Calculated properties

r²SCAN+rVV10 predicts that Pb<sub>6</sub>Sb<sub>2</sub>AsI<sub>3</sub> (C2/m, monoclinic) has a states at the Fermi level of 0.007 per eV per atom.
r²SCAN gives Al<sub>2</sub>Zn<sub>3</sub>Pd<sub>4</sub> (C2/m, monoclinic) a states at the Fermi level of 0.26 per eV per atom.